{"compound": "non-crystalline InGaZnO₄ formed by cooling at 270 kelvin per picosecond", "system": "H atom (of a hydroxyl; nearest O at 0.974 and 2.02 Å; its O has Ga at 2.02 Å (which has 5 O), Zn at 2.07 Å (5 O), In at 2.23 Å (5 O)) at interstitial H (charge +1; as a hydroxyl; nearest metals Zn at 2.6 Å, Ga at 2.7 Å, In at 2.7 Å, Zn at 2.7 Å and Zn at 2.8 Å)", "method": "LAK on r²SCAN geometries", "remark": "such values missed their lab check, which had only other elements; a learned potential made the glass", "²H QCC (C_Q) [MHz]": 0.271, "asymmetry η_Q of the quadrupole coupling tensor": 0.00}